Crystal & Case & Functional & Remark & Energy of the transition state less that on the clean surface, both relative to the gas [eV] \\
\hline
reaction IrCp(CO)2* → IrCp(CO)* + CO* on Ir(111) precovered with 3.7 NH per nm² & simulation cell of 1.61 nm² in the surface plane & r2SCAN+rVV10//rev-vdW-DF2 & the same calculation in rev-vdW-DF2 missed its lab check on clean surfaces' barriers; the layer has a lower arrangement that the search missed; the search may have missed a lower arrangement of the layer; it binds differently on the clean surface & 0.82 \\